Computed values

- rhombohedral MoB₃ in R3̄m, P on the B site, 1 out of 24: r2SCAN substitution energy 1.9 eV
- tetragonal Zr₂TiNb₂N₅ in I4mm: PBEsol formation energy -1.6 eV/atom
- thortveitite-type Mn₂As₂O₇: LDA (remark: not the ground state) net magnetic moment 0.9 μB/atom
- monoclinic NbWPd₂Si₂ (010) surface in P2₁/m, 3.7 Å thick film: r2SCAN surface energy 2.1 J/m2